Calculations on CoGa (C2/m) with r²SCAN yield a Bader volume averaged over Co sites of 12.0 Å^3 and a Bader volume averaged over Ga sites of 11.9 Å^3. Calculations on Lu(NO3)(OH)2 (P21) with r2SCAN+rVV10 yield a Bader volume averaged over Lu sites of 11.4 Å^3, a Bader volume averaged over N sites of 5.1 Å^3, a Bader volume averaged over H sites of 2.1 Å^3 and a Bader volume averaged over O sites of 12.5 Å^3.